Crystal, Space group, System, Functional, Remark, Isotropic ⁶⁹Ga hyperfine coupling a [MHz], Axial ⁶⁹Ga hyperfine coupling b (A∥ = a + 2b) [MHz]
wurtzite GaN, P63mc, "Ca on Ga's site next to Mn on Ga's site, charge 0, spin 3/2, about Cs symmetry, nucleus: Ga with 4 N at 1.94 to 2.03 Å, 3.15 Å from the atom with the most spin", HSE06, the isotropic part lacks core polarization, 16.3, 0.92
β-gallium sesquioxide, C2/m, "complex of an aluminum-for-gallium substitution and a lithium-for-gallium substitution, charge 0, spin 1, on the Ga site with 4 O at a mean 1.84 Å and the Ga site with 6 O at a mean 2.00 Å, about C1 symmetry, nucleus: Ga with 4 O at 1.81 to 1.89 Å, 1.89 Å from the atom with the most spin", HSE06, the isotropic part lacks core polarization, -40.4, 0.63
zinc blende gallium monoarsenide, F-43m, "complex of an arsenic-on-gallium antisite and a tellurium-for-arsenic substitution, charge 0, spin 1/2, about C3v symmetry, nucleus: Ga with 4 As at 2.45 to 2.46 Å, 8.11 Å from the atom with the most spin, mean of 6 alike", r²SCAN on HSE06 geometries, the isotropic part lacks core polarization; in a test radical the isotropic part was over 25% off the all-electron value, 57.4, 1.08